First-principles data

Compound & System & Method & Remark & Result \\
\hline
neutral F atom interacting with a neutral W atom in vacuum & lowest electronic state found, relative to the separate atoms & scalar-relativistic LDA & not checked against measurements & interaction energy (0.5 Å apart) 961.5 eV; interaction energy (0.6 Å apart) 518.7 eV; interaction energy (0.7 Å apart) 285.1 eV \\
neutral F atom interacting with a neutral Ir atom in vacuum & lowest electronic state found, relative to the separate atoms & scalar-relativistic ωB97M-V & not checked against measurements; lacks spin-orbit coupling, which matters here & interaction energy (0.8 Å apart) 175.7 eV; interaction energy (0.9 Å apart) 103.7 eV; interaction energy (1 Å apart) 61.00 eV; interaction energy (1.1 Å apart) 34.59 eV; interaction energy (1.2 Å apart) 18.19 eV; interaction energy (1.3 Å apart) 8.201 eV \\
neutral Br atom interacting with a neutral Sr atom in vacuum & lowest electronic state found, relative to the separate atoms & scalar-relativistic PBE0 & not checked against measurements & interaction energy (0.7 Å apart) 661.6 eV; interaction energy (0.8 Å apart) 411.1 eV; interaction energy (0.9 Å apart) 269.3 eV; interaction energy (1 Å apart) 181.0 eV; interaction energy (1.1 Å apart) 122.8 eV; interaction energy (1.2 Å apart) 84.29 eV \\
neutral Ru atom interacting with a neutral Lu atom in vacuum & lowest electronic state found, relative to the separate atoms & scalar-relativistic PBE0 & not checked against measurements & interaction energy (0.35 Å apart) 10412.9 eV; interaction energy (0.4 Å apart) 7113.8 eV; interaction energy (0.45 Å apart) 4969.7 eV; interaction energy (0.5 Å apart) 3481.3 eV; interaction energy (0.6 Å apart) 1823.3 eV; interaction energy (0.7 Å apart) 1028.3 eV \\
neutral Zr atom interacting with a neutral Ag atom in vacuum & lowest electronic state found, relative to the separate atoms & scalar-relativistic MP2 & not checked against measurements & interaction energy (0.9 Å apart) 329.3 eV; interaction energy (1 Å apart) 201.7 eV; interaction energy (1.1 Å apart) 126.7 eV; interaction energy (1.2 Å apart) 80.91 eV; interaction energy (1.3 Å apart) 51.84 eV; interaction energy (1.4 Å apart) 33.52 eV \\
neutral Se atom interacting with a neutral Rh atom in vacuum & lowest electronic state found, relative to the separate atoms & scalar-relativistic MP2 & not checked against measurements; far from CCSD(T), as second order isn't enough & interaction energy (1.5 Å apart) 10.92 eV \\
an isolated pair of neutral Se and Os atoms & lowest electronic state found, relative to the separate atoms & scalar-relativistic ωB97M-V & not checked against measurements & interaction energy (0.35 Å apart) 8836.6 eV; interaction energy (0.4 Å apart) 6045.3 eV; interaction energy (0.45 Å apart) 4265.4 eV; interaction energy (0.5 Å apart) 3053.7 eV; interaction energy (0.6 Å apart) 1594.8 eV; interaction energy (0.7 Å apart) 889.3 eV \\
neutral Y atom interacting with a neutral Ta atom in vacuum & lowest electronic state found, relative to the separate atoms & scalar-relativistic r2SCAN & not checked against measurements; lacks spin-orbit coupling, which matters here & interaction energy (1.8 Å apart) 2.939 eV; interaction energy (2 Å apart) -0.671 eV; interaction energy (2.2 Å apart) -1.910 eV \\
an isolated pair of neutral Ti and Nb atoms & lowest electronic state found, relative to the separate atoms & scalar-relativistic LDA & not checked against measurements & interaction energy (1.2 Å apart) 34.67 eV; interaction energy (1.3 Å apart) 18.07 eV; interaction energy (1.4 Å apart) 7.726 eV; interaction energy (1.5 Å apart) 1.512 eV; interaction energy (1.6 Å apart) -2.090 eV; interaction energy (1.8 Å apart) -5.128 eV \\
an isolated pair of neutral Sc and Zr atoms & lowest electronic state found, relative to the separate atoms & scalar-relativistic CCSD(T) & not checked against measurements & interaction energy (1.5 Å apart) 13.07 eV; interaction energy (1.6 Å apart) 7.562 eV; interaction energy (1.8 Å apart) 1.949 eV; interaction energy (2 Å apart) -0.332 eV; interaction energy (2.2 Å apart) -0.506 eV \\
neutral Be atom interacting with a neutral Y atom in vacuum & lowest electronic state found, relative to the separate atoms & scalar-relativistic ωB97M-V & not checked against measurements & interaction energy (0.1 Å apart) 10732.3 eV; interaction energy (0.125 Å apart) 7412.6 eV; interaction energy (0.15 Å apart) 5356.0 eV; interaction energy (0.2 Å apart) 3102.1 eV; interaction energy (0.25 Å apart) 2003.7 eV; interaction energy (0.3 Å apart) 1385.4 eV \\
neutral Al atom interacting with a neutral P atom in vacuum & lowest electronic state found, relative to the separate atoms & scalar-relativistic MP2 & not checked against measurements & interaction energy (1.5 Å apart) 5.395 eV; interaction energy (1.6 Å apart) 2.448 eV; interaction energy (1.8 Å apart) -0.666 eV; interaction energy (2 Å apart) -1.669 eV \\
neutral P atom interacting with a neutral K atom in vacuum & lowest electronic state found, relative to the separate atoms & scalar-relativistic ωB97M-V & not checked against measurements & interaction energy (0.45 Å apart) 924.6 eV; interaction energy (0.5 Å apart) 691.8 eV; interaction energy (0.6 Å apart) 418.6 eV; interaction energy (0.7 Å apart) 275.5 eV; interaction energy (0.8 Å apart) 188.9 eV; interaction energy (0.9 Å apart) 127.8 eV \\
an isolated pair of neutral Mn and Ba atoms & lowest electronic state found, relative to the separate atoms & scalar-relativistic r2SCAN & not checked against measurements & interaction energy (2.2 Å apart) 0.185 eV; interaction energy (2.4 Å apart) -0.276 eV; interaction energy (2.6 Å apart) -0.500 eV \\
an isolated pair of neutral Cu and Nb atoms & lowest electronic state found, relative to the separate atoms & scalar-relativistic Hartree-Fock & not checked against measurements & interaction energy (1.3 Å apart) 31.25 eV; interaction energy (1.4 Å apart) 20.85 eV; interaction energy (1.5 Å apart) 14.28 eV; interaction energy (1.6 Å apart) 10.03 eV; interaction energy (1.8 Å apart) 5.051 eV; interaction energy (2 Å apart) 2.476 eV \\
neutral He atom interacting with a neutral Rb atom in vacuum & lowest electronic state found, relative to the separate atoms & scalar-relativistic CCSD(T) & not checked against measurements & interaction energy (0.3 Å apart) 657.3 eV; interaction energy (0.35 Å apart) 475.1 eV; interaction energy (0.4 Å apart) 354.4 eV; interaction energy (0.45 Å apart) 267.9 eV; interaction energy (0.5 Å apart) 204.2 eV; interaction energy (0.6 Å apart) 122.1 eV \\